Computed values

| Compound | Space group | Case | Functional | Result |
|---|---|---|---|---|
| IrCuAl3 intermetallic | P3m1 | - | PET-OMat-S (machine-learned potential) | bulk modulus 132 GPa |
| CdZnTe2 | Cm | +3% biaxial strain in the (001) plane, other dimensions held | r²SCAN | CBM effective mass 0.09 m_e |